Simulation summary

## C2H2(ads) → 2 CH(ads) on CoSi2(111) with Si termination
rev-vdW-DF2 results
remark: the saddle has no imaginary mode on a rigid slab
dTS(C–C) of the breaking bond: 2.70 Å
net adsorbate charge at the transition state from Bader analysis: -2.49 e
zero-point vibrational energy correction to the forward reaction barrier: -0.12 eV

## indium gallium oxide (amorphous, 3 In per 1 Ga), O atom (neighbours In at 2.04 Å (which has 4 O), In at 2.07 Å (5 O), In at 2.07 Å (5 O); 2.55 Å from the defect) at an O vacancy holding one H (charge +1; as H on metal; the missing O was bonded to 2 In and 1 Ga; nearest metals Ga at 1.8 Å, In at 2.6 Å, In at 2.6 Å, Ga at 2.9 Å and In at 3.6 Å)
DFT-r2SCAN results
remark: not checked against measurements; a learned potential made the glass; without the cell's charged background, about 0.2 eV higher per unit of positive charge; with the core hole its sign may differ
initial-state O 1s core-level binding energy shift relative to the O average in the defect-free film: 0.09 eV
change in the atom's initial-state O 1s binding energy on introducing the defect: -0.42 eV

## clean (010) face of orthorhombic NiSi (Pnma, shortest axis b), Al atom (bonded to 3 H and N, and to 2 Ni and Si of the surface) of intact adsorbed AlH3(NMe3), adsorbate coverage of 0.89 per nm²
PBEsol ΔSCF on r2SCAN+rVV10 geometries results
remark: not checked against measurements; the thin slab distorts; the surface is metastable, as it has a lower form; at best metastable, as a reacted form is lower
core-level Al 2p3/2 binding-energy shift (relative to Al bonded to 3 H and N in gaseous AlH3(NMe3), after adding the adsorbate-free surface's work function): 0.04 eV

## amorphous oxide with a metal composition of In:Ga:Zn = 5:1:3, In atom (neighbours O at 2.07, 2.18, 2.19, 2.29 and 2.47 Å; H at 1.83 Å; nearest metal Zn at 2.86 Å; 1.83 Å from the defect) at interstitial H (charge -1; as H on metal; nearest metals In at 1.8 Å, Zn at 1.9 Å, In at 2.3 Å, Ga at 2.5 Å and Zn at 3.4 Å)
LAK ΔSCF on r2SCAN geometries results
remark: not checked against measurements; a learned potential made the glass; usually not the lowest form at this charge; without the cell's charged background, about 0.2 eV higher per unit of positive charge
In 3d core-level shift (CLS) from the mean In binding energy in the pristine film: 0.02 eV

## gaseous Me-amd, name: the neutral radical of the N,N'-dimethylacetamidinato ligand
ωB97M-V without VV10//ωB97X-D3(BJ) results
permanent electric dipole moment: 1.63 D

## monoclinic ZrO2(-111) hydroxylated to 4.5 bridged OH groups/nm², N atom (in C7H12NOZr; bonded to 2 C and Zr, and to Zr of the surface) of the adsorbed product of the step O-Zr(C5H5)(NMe2)2* + H2O → O-Zr(C5H5)(NMe2)(OH)* + HNMe2 (earlier: ZrCp(NMe2)3 binds at O-H and loses NMe2 as HNMe2), adsorbate coverage of 0.75 per nm²
r2SCAN ΔSCF on r2SCAN+rVV10 geometries results
remark: its lab check passed, but had no case like this; the product may have lower forms
N 1s XPS binding energy referred to the vacuum level of the surface before adsorption and calibrated to a single measured peak: 402.65 eV

## wurtzite Zn0.67Mg0.33O with Sn on 2.08% of the cation sites and compensating vacancies on 2.08% of the cation sites, stress-free, one quasi-random Zn30Mg16SnO48 cell
r2SCAN+rVV10 results
density ρ: 4.770 g cm⁻³
effective IR-active phonon frequency for E ⊥ c: 432 cm-1
effective IR-active phonon frequency for E ∥ c: 350 cm-1

## amorphous indium gallium zinc oxide (In:Ga:Zn = 3:1:1 in atomic ratio) with interstitial hydrogen
DFT-r2SCAN results
remark: a learned potential made the glass; not checked against measurements
std. dev. over sites of the lowest single-hop barrier for the proton to move to another O, charge +1: 0.23 eV

## β-Si3N4(0001) with 6.0 NH2 and 6.0 NH per nm², O atom (in C8H10O2Ru; bonded to C; one of 2 alike) of the adsorbed product of the step Ru(dmbd)(CO)3 → Ru(dmbd)(CO)2* + CO (dmbd = 2,3-dimethylbutadiene), coverage 0.67 per nm²
r2SCAN ΔSCF on r2SCAN+rVV10 geometries results
remark: its lab check passed, but had no case like this; the product may have lower forms
O 1s XPS binding energy referred to the vacuum level of the surface before adsorption and calibrated to a single measured peak: 536.57 eV

## reaction Mo(N(CH3)2)3(NH3)* → Mo(N(CH3)2)3* + NH3* on Mo/N-terminated β-Mo2N(001)
r2SCAN+rVV10//rev-vdW-DF2 results
remark: this method puts whole depositions too far uphill; the program warned about an electronic state
energy of reaction with all species adsorbed separately: -0.99 eV

## Si(111) with a single hydrogen atom chemisorbed on each first-layer silicon atom, etch step (*Si)SiHCl2 → *SiH + SiCl2(g) (SiCl2 leaving), in-plane cell area of 1.15 nm²
r2SCAN+rVV10 results
remark: its k-points omit Γ, so the gap may be too wide
theoretical electronic gap of the starting thin slab model, counting surface states: 1.43 eV
theoretical HOMO–LUMO gap of the thin slab at the transition state, including surface states: 1.40 eV
theoretical HOMO–LUMO gap of the thin slab after the step (including surface states, any gaseous product removed): 1.43 eV

## tetragonal NbP (No. 109)
DFT-r2SCAN results
remark: not checked against measurements
bulk Sharvin conductance per unit area in the [001] direction at room temperature: 0.0253 ×10¹⁵ S/m²

## monoclinic WO3 (No. 14), interstitial F
DFT-HSE06 results
remark: a lower state may be missing; a charge may not be stable; the host's gap is unsure; this method missed its lab check
double donor level (+1/+2) above Ev: 1.64 eV
double donor level (+1/+2) below Ec: 1.46 eV

## stack of amorphous Al2O3 between Mo(110) electrodes with 6.2 extra O atoms/nm², at interface 2
DFT-r2SCAN results
remark: one small model of the interface
metal gate/oxide interface bond density for Mo-O bonds: 24.9 per nm²
average Mo-O bond length at the electrode/oxide interface, from electrode to oxide: 2.15 Å

## RuCl2(CO)3(ad) + Al(N(CH3)2)3(ad) → RuCl(CO)3(ad) + Al(N(CH3)2)3Cl(ad) on RuAl(100) (Al-terminated)
harmonic transition-state theory on RPBE//rev-vdW-DF2 results
remark: close to its periodic image, so may depend on the cell's size; further bonds break past the saddle
common logarithm of the rate constant of the forward reaction in s⁻¹ per site, at 200 °C and unit coverages: -4.6
common logarithm of the rate constant of the forward reaction in s⁻¹ per site, at 300 °C and unit coverages: -1.8
common logarithm of the rate constant of the forward reaction in s⁻¹ per site, at 400 °C and unit coverages: 0.2
300 °C reverse rate constant per site at unit coverages, log10(k/s⁻¹): -2.4

## indium gallium oxide (amorphous, 1 In per 1 Ga), In atom (bonded to 7 O; to 6 O without the defect; 2.42 Å from the defect) at interstitial H (charge -1; as a hydroxyl; nearest metals In at 2.4 Å, Ga at 2.5 Å, In at 2.5 Å, In at 2.7 Å and Ga at 3.0 Å)
HSE06 on r2SCAN geometries results
remark: such values missed their lab check, which had only other elements; a learned potential made the glass; metals trap two of the electrons, and in HSE06 such forms are almost never as stable as charge +1; includes a lasting rearrangement of the glass
¹¹⁵In quadrupole coupling C_Q (eQV_zz/h): 206 MHz

## polar Pca2₁ Hf0.5Zr0.5O2 containing Sc on 6.25% of cation sites together with compensating O-site vacancies on 1.56% of O sites, lattice-matched to the polar phase's (111) plane under 0% biaxial strain, own minimum-energy orientation, cation disorder from a single Hf15Zr15Sc2O63 SQS
HSE06 on r2SCAN+rVV10 geometries results
remark: not checked against measurements
theoretical band-gap energy (counting any defect levels): 5.03 eV

## cubic HfN (No. 225), Zn diffusion by exchange with a vacancy, replacing hafnium, paired with a vacancy on the Hf sublattice, rich limits from elemental solids or vacancy formation energy falling to zero, secondary compounds ignored
DFT-r2SCAN results
remark: this method missed its lab check; diffusion in real samples may be far faster
activation energy of diffusion with equilibrium vacancies, Hf-rich: 4.64 eV
activation energy of diffusion with equilibrium vacancies, N-rich: 3.76 eV

## clean W(110) surface, reaction MoO2Cl2 → MoO2Cl* + Cl* at a full inhibitor layer of butanal (bound by butanal → C4H7O* + ½ H2; 4.0 per nm²), surface cell area 1.48 nm², p = 10 Pa
transition-state theory on rev-vdW-DF2//r2SCAN+rVV10 results
remark: not checked against measurements; the product can fall back, so it assumes a further step that takes 1 s; with estimated vibrations
log10 of the site-normalised net rate (s⁻¹) at 250 °C, parallel reactions not considered: -6.1
log10 of the site-normalised net rate (s⁻¹) at 400 °C, parallel reactions not considered: -7.9
log10 of the site-normalised net rate (s⁻¹) at 550 °C, parallel reactions not considered: -9.0

## Ni substituting for one Ta atom at a depth of 4.2 Å in Si-terminated TaSi2(10-12)
rev-vdW-DF2 results
remark: this method missed its lab check on pure metals
ΔE_subst with ferromagnetic Ni(s) as source and Ta(s) as sink: 2.35 eV

## MgO, interstitial Fe, defect charge +1, spin magnetic moment 3 μB
HSE06 (partly with r2SCAN force constants) + T-matrix results
remark: not checked against measurements; the defect's scattering is probably a little low; a weak resonance can come from the cell's size; leaves out scattering by the defect's spin or reorientation; rough, as an atom is too loosely held to be harmonic
frequency of resonant phonon scattering: 0.51 THz

## α-Al2O3, substitutional Cr impurity at the Al site, growth conditions chosen to minimise the dopant's formation energy, chemical potentials of 0 eV (Cr) and -2.13 eV (Al) referenced to the elements
r2SCAN with HSE06 band edges results
remark: an unsure finite-size correction; not checked against measurements
ΔEf(q = +3) with the Fermi energy at the VBM: -2.92 eV

## gaseous BH(NH3), name: amminehydridoboron
ωB97M-V//ωB97X-D3(BJ) results
remark: not checked against measurements; the ion is at best metastable
anion VDE (anion is a weakly bound complex of fragments): 0.43 eV

## the reaction Pt(CH3)(CO)* → Pt(CH3)* + CO* on Si-terminated PtSi(011) (axes b < a < c)
harmonic transition-state theory on RPBE//rev-vdW-DF2 results
300 °C reverse rate constant per site at unit coverages, log10(k/s⁻¹): 7.8